First-principles data

When Ti2ZrMoC4 in C2/m (-1% biaxial strain in the (001) plane) is calculated with DFT (r2SCAN), the longest distance from Ti to its first shell of neighbours is 2.249 Å and the strain normal to the (001) plane is 0.538 %.